Calculated properties

According to PBEsol, random substitution of ruthenium by palladium in RuAl [Pm-3m, cubic] (concentration 6% on the ruthenium sublattice, 2.8 per 100 sites overall) has a root mean square deviation (RMSD) of atomic positions from the lattice sites of 0.03 Å and a maximum principal strain relative to the perfect crystal at equal volume, in any cell, ±2 percentage points of 0.1 %.